amorphous Ge36Sn5Te59 by r²SCAN with HSE06's shift (remark: a learned potential made the glass; this method failed a lab check: Tauc gap, between like materials) => calculated E_g (Tauc) 0.371 eV
non-crystalline Ge34Te30Sb20S16 by r²SCAN with HSE06's shift (remark: a learned potential made the glass; this method failed a lab check: Tauc gap, between like materials) => calculated E_g (Tauc) 0.482 eV
amorphous Si60P26La14 oxide by r²SCAN+U with HSE06's shift (remark: a learned potential made the glass) => calculated E_g (Tauc) 6.972 eV, real part of the refractive index at 633 nm 1.562
non-crystalline Se82Sb11S7 by r²SCAN with HSE06's shift => calculated E_g (Tauc) 1.539 eV, real part of the refractive index at 1550 nm 2.688
non-crystalline Se70Sb16As14 by r²SCAN with HSE06's shift => calculated E_g (Tauc) 1.591 eV, real part of the refractive index at 1550 nm 2.843
non-crystalline Te46Si20Ge19As15 by r²SCAN with HSE06's shift (remark: a learned potential made the glass; this method failed a lab check: Tauc gap, between like materials) => calculated E_g (Tauc) 0.660 eV
amorphous Si52Al34La14 oxynitride with 10% N by r²SCAN+U with HSE06's shift (remark: a learned potential made the glass) => calculated E_g (Tauc) 5.826 eV, real part of the refractive index at 633 nm 1.678
amorphous Al86La8Y6 oxynitride with 30% N by r²SCAN+U with HSE06's shift (remark: a learned potential made the glass) => calculated E_g (Tauc) 4.541 eV, real part of the refractive index at 633 nm 1.866
amorphous Sb59Se31Te10 by r²SCAN with HSE06's shift (remark: a learned potential made the glass; this method failed a lab check: Tauc gap, between like materials) => calculated E_g (Tauc) 0.560 eV
non-crystalline Te82Sb18 by r²SCAN with HSE06's shift => calculated E_g (Tauc) 0.788 eV